{"formula": "amorphous indium-zinc oxide (1:1 In:Zn)", "case": "O atom (bonded to 4 In at 2.15 to 2.27 Å), defect-free quenched configuration #1", "xc": "r²SCAN with semicore states", "remark": "such values missed their lab check; a learned potential made the glass", "quadrupole coupling C_Q of ¹⁷O [MHz]": -1.45}
{"formula": "amorphous indium-zinc oxide (1:2 In:Zn)", "case": "O atom (bonded to 3 In and 1 Zn at 2.11 to 2.18 Å), defect-free quenched configuration #1", "xc": "r²SCAN", "remark": "such values missed their lab check; a learned potential made the glass; the sign means little, as η is near 1", "quadrupole coupling C_Q of ¹⁷O [MHz]": 2.15, "field-gradient asymmetry η": 0.93}
{"formula": "amorphous In2O3", "case": "O atom (bonded to 3 In at 2.06 to 2.23 Å), defect-free, quenched sample 3", "xc": "HSE06 on r²SCAN geometries", "remark": "such values missed their lab check; a learned potential made the glass; the sign means little, as η is near 1", "quadrupole coupling C_Q of ¹⁷O [MHz]": 2.04}
{"formula": "amorphous In-Ga-Zn oxide (In:Ga:Zn = 1:1:2)", "case": "O atom (bonded to 1 Ga and 2 Zn; 3.87 Å from the defect) at interstitial H (charge +1; as a hydroxyl; nearest metals Zn at 2.6 Å, In at 2.6 Å, In at 2.8 Å, Zn at 2.8 Å and Ga at 3.0 Å)", "xc": "r²SCAN", "remark": "such values missed their lab check; a learned potential made the glass", "quadrupole coupling C_Q of ¹⁷O [MHz]": 5.06, "field-gradient asymmetry η": 0.16}
{"formula": "a-Ga₂O₃", "case": "O atom (bonded to 3 Ga at 1.86 to 1.89 Å) (the 3rd highest in coupling of 3 such), defect-free quenched configuration #1", "xc": "r²SCAN with semicore states", "remark": "such values missed their lab check; a learned potential made the glass", "quadrupole coupling C_Q of ¹⁷O [MHz]": 5.41}
{"formula": "amorphous InGaZnO4 (cooled at 270 K/ps)", "case": "O atom (bonded to 1 In and 2 Ga; 3.05 Å from the defect) at an O vacancy holding one H (charge +1; as H on metal; the missing O was bonded to 1 In, 1 Ga and 2 Zn; nearest metals Zn at 1.6 Å, In at 2.2 Å, Zn at 2.6 Å, Ga at 3.1 Å and In at 3.4 Å)", "xc": "HSE06 on r²SCAN geometries", "remark": "such values missed their lab check; a learned potential made the glass; includes a lasting rearrangement of the glass", "quadrupole coupling C_Q of ¹⁷O [MHz]": 5.01}
{"formula": "In-Ga-Zn oxide (amorphous, 1:1:4 metal atomic ratio)", "case": "O atom (bonded to 4 Zn at 1.93 to 2.13 Å), defect-free quenched configuration #2", "xc": "r²SCAN with semicore states", "remark": "such values missed their lab check; a learned potential made the glass", "quadrupole coupling C_Q of ¹⁷O [MHz]": -2.11}
{"formula": "amorphous In-Ga-Zn oxide (In:Ga:Zn = 5:1:3)", "case": "O atom (bonded to 3 In; 3.81 Å from the defect) at interstitial H (charge -1; as H on metal; nearest metals In at 1.8 Å, Zn at 1.9 Å, In at 2.7 Å, Zn at 2.8 Å and Zn at 3.6 Å)", "xc": "LAK on r²SCAN geometries", "remark": "such values missed their lab check; a learned potential made the glass; usually not the lowest form at this charge", "quadrupole coupling C_Q of ¹⁷O [MHz]": 4.54}
{"formula": "In-Ga-Zn oxide (amorphous, 1:3:6 metal atomic ratio)", "case": "O atom (bonded to 1 Ga and 2 Zn; 2.52 Å from the defect) at interstitial H (charge -1; as H on metal; nearest metals Zn at 1.6 Å, Zn at 1.7 Å, Ga at 2.3 Å, Zn at 2.9 Å and Zn at 3.0 Å)", "xc": "LAK on r²SCAN geometries", "remark": "such values missed their lab check; a learned potential made the glass; usually not the lowest form at this charge", "quadrupole coupling C_Q of ¹⁷O [MHz]": 4.62}
{"formula": "In-Ga-Zn oxide (amorphous, 4:2:3 metal atomic ratio)", "case": "O atom (bonded to 2 In and 1 Ga at 1.92 to 2.14 Å), defect-free quenched configuration #2", "xc": "r²SCAN with semicore states", "remark": "such values missed their lab check; a learned potential made the glass", "quadrupole coupling C_Q of ¹⁷O [MHz]": 6.43}
{"formula": "amorphous In-Zn oxide (In:Zn = 1:3)", "case": "O atom (bonded to 1 In and 3 Zn at 1.94 to 2.11 Å), defect-free, quenched sample 1", "xc": "LAK on r²SCAN geometries", "remark": "such values missed their lab check; a learned potential made the glass", "quadrupole coupling C_Q of ¹⁷O [MHz]": 4.12}
{"formula": "In-Ga-Zn oxide (amorphous, 2:1:1 metal atomic ratio)", "case": "O atom (bonded to 1 In, 1 Ga and 1 Zn; 3.99 Å from the defect) at interstitial H (charge +1; as a hydroxyl; nearest metals In at 2.6 Å, Ga at 2.6 Å, In at 2.6 Å, Ga at 2.6 Å and In at 2.9 Å)", "xc": "LAK on r²SCAN geometries", "remark": "such values missed their lab check; a learned potential made the glass; includes a lasting rearrangement of the glass; the sign means little, as η is near 1", "quadrupole coupling C_Q of ¹⁷O [MHz]": -4.85}